1. molybdenum disilicide (MoSi2) (I4/mmm), vacancy-mediated hafnium diffusion, substituting for Mo, as a complex with a vacant Mo site: r²SCAN QTAIM charge of Hf in the ground-state configuration 1.21 e, magnetic moment of Hf in the lowest-energy state 0 μB, ΔV_rel (ground state) 3.7 Å^3, shortest Hf–Si interatomic distance in the most stable configuration 2.63 Å, shortest Hf–Mo interatomic distance in the most stable configuration 3.21 Å
2. Zn on Ga's site with added H near the interface of Al2O3 on cation-terminated In0.5Ga0.5As(001), 3.4 Å into the In0.5Ga0.5As from interface 1, its upper cation-terminated (001) face against Al2O3: HSE06 (remark: one site in one model; not checked against measurements) Eb vs. free H atom (EF = EV of In0.5Ga0.5As, positive when bound) 2.35 eV, energy released on binding a free H atom with the Fermi level in the middle of the In0.5Ga0.5As band gap 2.09 eV, binding energy relative to an isolated H atom with the Fermi level at the conduction band minimum of In0.5Ga0.5As (positive = bound) 1.83 eV